DFT-PBEsol predicts that Sc2AsSe in R-3m has a line resistivity at 8 nm linewidth and 300 K (square cross-section) of 35.2 μΩ cm.
DFT-PBEsol predicts that Sc3SiSe2 in Immm has a line resistivity at 8 nm linewidth and 300 K (square cross-section) of 27.3 μΩ cm.
DFT-PBEsol gives In3Zr5B in P63/mcm a line resistivity at 8 nm linewidth and 300 K (square cross-section) of 39.2 μΩ cm.
DFT-PBEsol predicts that Al2Tc in P6222 has a line resistivity at 8 nm linewidth and 300 K (square cross-section) of 53.5 μΩ cm.
DFT-PBEsol predicts that Ca4Sc3N5 in R-3m has a line resistivity at 8 nm linewidth and 300 K (square cross-section) of 25.7 μΩ cm.
DFT-PBEsol predicts that Y6Li2N7 in R-3m has a line resistivity at 8 nm linewidth and 300 K (square cross-section) of 98.0 μΩ cm.
DFT-PBEsol gives Al5Zr2Si in P-4m2 a line resistivity at 8 nm linewidth and 300 K (square cross-section) of 47.0 μΩ cm.
DFT-PBEsol gives Dy2IrAg in Fm-3m a line resistivity at 8 nm linewidth and 300 K (square cross-section) of 27.5 μΩ cm.